compound, symmetry, functional, result, observed
HgGa2S2, No. 187, r2SCAN meta-GGA, density 5.42 g/cm³; energy above competing phases 25 meV/atom; cohesive energy 2.99 eV/atom, -
Y3InN, No. 221, r2SCAN meta-GGA, density 5.90 g/cm³; energy above competing phases -97 meV/atom; cohesive energy 5.09 eV/atom; states at Fermi level 0.40 per eV per atom, -
Ba2Sr2AsPH2, No. 11, r²SCAN+rVV10, density 4.30 g/cm³; energy above competing phases 6 meV/atom; cohesive energy 3.55 eV/atom, -
Ti3Nb3W2O16, P-1, rev-vdW-DF2, density 6.42 g/cm³; states at Fermi level 0.60 per eV per atom, -
IrTe2, No. 58, r²SCAN+rVV10, density 10.28 g/cm³; cohesive energy 4.44 eV/atom; states at Fermi level 0.905 per eV per atom, IrTe2 (P-3m1): density = 10.3 g/cm³ (X-ray density)
BaLa2NbN4F, No. 140, r2SCAN meta-GGA, density 6.46 g/cm³; energy above competing phases 8 meV/atom; cohesive energy 5.96 eV/atom, -
Fe5OsBe4Si6, P4/mmm, r2SCAN meta-GGA, density 6.94 g/cm³; cohesive energy 4.91 eV/atom; states at Fermi level 0.042 per eV per atom, -
ScCoH6, No. 166, r2SCAN meta-GGA, density 3.55 g/cm³; cohesive energy 3.09 eV/atom, -
MgIn2Se2S2, No. 10, r²SCAN+rVV10, density 5.08 g/cm³; energy above competing phases 83 meV/atom; cohesive energy 3.58 eV/atom, -
Y2Te3, P-4m2, optB86b-vdW, density 6.01 g/cm³; energy above competing phases 17 meV/atom; states at Fermi level 0.03 per eV per atom, -
Cs2TlInAs2, Ibam, r²SCAN+rVV10, density 5.82 g/cm³; energy above competing phases 32 meV/atom; cohesive energy 2.61 eV/atom, -
Ag2HgSiTe4, No. 82, r2SCAN meta-GGA, density 6.27 g/cm³; energy above competing phases -5 meV/atom; cohesive energy 2.63 eV/atom, -
CuZnS2, No. 122, r2SCAN meta-GGA, density 4.36 g/cm³; energy above competing phases 66 meV/atom; cohesive energy 3.39 eV/atom; states at Fermi level 0.74 per eV per atom, -
MgNiMnF6, No. 14, r²SCAN+U, density 4.04 g/cm³; energy above competing phases 8 meV/atom, -
LiSi2N3, No. 36, r2SCAN meta-GGA, density 3.00 g/cm³; cohesive energy 5.54 eV/atom, -
wurtzite LiCl, -, r2SCAN meta-GGA, density 1.72 g/cm³; energy above competing phases -2016 meV/atom; cohesive energy 3.51 eV/atom, "LiCl (Fm-3m): cohesive energy = 689.66 kJ/mol, or 3.5739 eV per atom (298.15 K, atomisation enthalpy at 298 K); LiCl (rock salt, Fm-3m): density = 2.068 g/cm³ (295 K, X-ray density)"
AgCu2AlGeS5, No. 9, r2SCAN meta-GGA, density 4.24 g/cm³; energy above competing phases 31 meV/atom; cohesive energy 3.87 eV/atom, -
Al3AsS3, P63mc, r²SCAN+rVV10, density 2.76 g/cm³; cohesive energy 4.38 eV/atom, -
Ti4B2C2O, P-3m1, r2SCAN meta-GGA, density 4.89 g/cm³; energy above competing phases 12 meV/atom; cohesive energy 6.92 eV/atom; states at Fermi level 0.19 per eV per atom, -
Ni2B, No. 225, r2SCAN meta-GGA, density 7.62 g/cm³; energy above competing phases 38 meV/atom; cohesive energy 5.42 eV/atom; states at Fermi level 0.40 per eV per atom, Ni2B (I4/mcm): density = 8.03 g/cm³ (X-ray)
ordered Cs1.5Na0.5WO3S, No. 164, r2SCAN meta-GGA, density 4.70 g/cm³; cohesive energy 5.05 eV/atom, -
FeRuSi2, No. 225, r2SCAN meta-GGA, density 7.77 g/cm³; energy above competing phases 87 meV/atom; cohesive energy 5.47 eV/atom; states at Fermi level 0.08 per eV per atom, -
B9C2N9, No. 160, GGA-PBEsol, density 3.52 g/cm³, -
NaInSnP2, No. 160, r²SCAN+rVV10, density 4.24 g/cm³; energy above competing phases 12 meV/atom; cohesive energy 3.23 eV/atom, -